Q: What does ωB97M-V//ωB97X-D3(BJ) give for the gas-phase dissociation MoO2Cl2(SMe2)⁺ (rearranged) → MoOCl2(SMe2)⁺ + O (remark: not checked against measurements)?
A: The reaction energy for dissociation at 0 K is 4.27 eV.

Q: What does ωB97M-V//ωB97X-D3(BJ) give for the gas-phase dissociation GeMe3(O2CH)⁻ (in loosely held pieces) → GeMe2(O2CH) + CH3⁻ (remark: not checked against measurements; the ion is at best metastable)?
A: The reaction energy for dissociation at 0 K is 2.84 eV.

Task: estimate the ωB97M-V//ωB97X-D3(BJ) result for the Ru(CO)(PH$_{3}$)⁻ + CO dissociation channel of gas-phase Ru(CO)$_{2}$(PH$_{3}$)⁻ (remark: not checked against measurements).
Answer: reaction energy for dissociation at 0 K 1.93 eV

Q: What does ωB97M-V//ωB97X-D3(BJ) give for the gas-phase dissociation GaMe2(OSiH3)⁺ → GaMe2 + SiH3O⁺ (rearranged) (remark: not checked against measurements)?
A: The reaction energy for dissociation at 0 K is 1.85 eV.

Q: What does ωB97M-V//ωB97X-D3(BJ) give for the MoF$_{2}$Cl$_{3}$⁻ + F dissociation channel of isolated MoF$_{3}$Cl$_{3}$⁻ (remark: not checked against measurements; unsure, as CCSD(T) disagrees)?
A: The reaction energy for dissociation at 0 K is 3.66 eV.

Task: estimate the ωB97M-V//ωB97X-D3(BJ) result for the gas-phase dissociation InMeI2⁻ → InMeI + I⁻ (remark: not checked against measurements).
Answer: reaction energy for dissociation at 0 K 1.61 eV

Q: What does ωB97M-V//ωB97X-D3(BJ) give for the gas-phase dissociation AlH2(NiPr2)⁺ → AlH2 + NiPr2⁺ (rearranged) (remark: not checked against measurements)?
A: The reaction energy for dissociation at 0 K is 1.56 eV.

Task: estimate the ωB97M-V//ωB97X-D3(BJ) result for the gas-phase dissociation Ru(allyl)Br⁺ → RuBr⁺ + allyl (remark: not checked against measurements; a ground state's spin is unsure).
Answer: reaction energy for dissociation at 0 K 3.21 eV

Q: What does ωB97M-V//ωB97X-D3(BJ) give for the gas-phase dissociation ZrF2(NMe2)2⁻ → ZrF2(NMe2) + NMe2⁻ (remark: not checked against measurements; the ion is at best metastable; a dipole-bound anion wouldn't show in this basis)?
A: The reaction energy for dissociation at 0 K is 3.25 eV.

Task: estimate the ωB97M-V//ωB97X-D3(BJ) result for the gas-phase dissociation MoCl4⁺ → MoCl3 + Cl⁺ (remark: not checked against measurements).
Answer: reaction energy for dissociation at 0 K 7.31 eV

Q: What does ωB97M-V//ωB97X-D3(BJ) give for the gas-phase unimolecular decomposition of the GeOF cation to GeF + O⁺ (remark: not checked against measurements)?
A: The reaction energy for dissociation at 0 K is 7.37 eV.

Q: What does ωB97M-V//ωB97X-D3(BJ) give for the SiF(OH)⁻ + F dissociation channel of isolated SiF$_{2}$(OH)⁻ (remark: not checked against measurements)?
A: The reaction energy for dissociation at 0 K is 6.63 eV.

Task: estimate the ωB97M-V//ωB97X-D3(BJ) result for the dissociation of InHBr⁻ into InBr and H⁻ in the gas phase (remark: not checked against measurements).
Answer: reaction energy for dissociation at 0 K 2.33 eV

Q: What does ωB97M-V//ωB97X-D3(BJ) give for the gas-phase fragmentation [SbHBr$_{2}$]⁺ (rearranged structure) → Br⁺ + SbHBr (remark: not checked against measurements)?
A: The reaction energy for dissociation at 0 K is 5.34 eV.

Task: estimate the ωB97M-V//ωB97X-D3(BJ) result for Cl loss from MoO$_{2}$Cl(NH$_{2}$)⁺ to give MoO$_{2}$(NH$_{2}$)⁺ in the gas phase (remark: not checked against measurements).
Answer: reaction energy for dissociation at 0 K 2.45 eV

Task: estimate the ωB97M-V//ωB97X-D3(BJ) result for the gas-phase dissociation SiH3Et⁺ → SiH2Et + H⁺ (remark: not checked against measurements).
Answer: reaction energy for dissociation at 0 K 7.68 eV

Q: What does ωB97M-V//ωB97X-D3(BJ) give for the gas-phase unimolecular decomposition of the CClI cation to CI + Cl⁺ (remark: not checked against measurements)?
A: The reaction energy for dissociation at 0 K is 7.86 eV.

Q: What does ωB97M-V//ωB97X-D3(BJ) give for the gas-phase dissociation GeCl2(py)⁺ → GeCl2⁺ + pyridine (py: pyridine) (remark: not checked against measurements)?
A: The reaction energy for dissociation at 0 K is 3.02 eV.

Task: estimate the ωB97M-V//ωB97X-D3(BJ) result for F loss from AlF(OH)$_{2}$⁺ to give Al(OH)$_{2}$⁺ in the gas phase (remark: not checked against measurements; a structure keeps a stray imaginary mode).
Answer: reaction energy for dissociation at 0 K 2.52 eV

Task: estimate the ωB97M-V//ωB97X-D3(BJ) result for the gas-phase dissociation GeMe3(OCH2CF3)⁺ → GeMe2(OCH2CF3) + CH3⁺ (remark: not checked against measurements).
Answer: reaction energy for dissociation at 0 K 3.92 eV

Task: estimate the ωB97M-V//ωB97X-D3(BJ) result for gas-phase Ge⁻ formation from Ge(SiH$_{3}$)⁻ by SiH$_{3}$ elimination (remark: not checked against measurements).
Answer: reaction energy for dissociation at 0 K 2.77 eV

Task: estimate the ωB97M-V//ωB97X-D3(BJ) result for the unimolecular decomposition of the free ZnI cation to I + Zn⁺ (remark: not checked against measurements).
Answer: reaction energy for dissociation at 0 K 2.13 eV

Q: What does ωB97M-V//ωB97X-D3(BJ) give for the gas-phase dissociation P(OMe)2⁻ → P(OMe)⁻ + OCH3 (remark: not checked against measurements)?
A: The reaction energy for dissociation at 0 K is 3.51 eV.

Task: estimate the ωB97M-V//ωB97X-D3(BJ) result for the unimolecular decomposition of the isolated WCl$_{3}$(OH) cation to WCl$_{3}$ + OH⁺ (remark: not checked against measurements).
Answer: reaction energy for dissociation at 0 K 9.36 eV